Calculated properties

When NbCrGe (P-62m) is calculated with r²SCAN, the calculated density is 7.75 g/cm3, the energy relative to competing phases is 13 meV atom⁻¹, the E_coh per atom is 4.90 eV atom⁻¹ and the D(E_F) is 0.76 per eV per atom.